{"formula": "Na6ZnSb2", "sg": "C2/m", "xc": "DFT-PBE", "near-Fermi-level density of states (DOS, window half-width ≈ 0.2 eV) [states/eV per atom]": 0.273}